DFT results

LuAl₃C₃ (P6₃/mmc, No. 194) / PET-MAD-S 1.6 (machine-learned potential) / elastic tensor component C44 151.1 GPa / Poisson's ratio νH in the Hill approximation 0.144 / longitudinal sound speed in the polycrystalline material 7.657 km/s / transverse acoustic velocity vT in polycrystalline form 4.938 km/s / Debye temperature (elastic) 703.5 K